{"compound": "HfTaNb", "space_group": "No. 107", "method": "r²SCAN", "elastic stiffness constant C11 [GPa]": 220, "elastic stiffness constant C12 [GPa]": 95.4, "elastic stiffness constant C13 [GPa]": 114, "elastic stiffness constant C33 [GPa]": 220, "elastic stiffness constant C44 [GPa]": 38.0, "elastic stiffness constant C66 [GPa]": 54.1}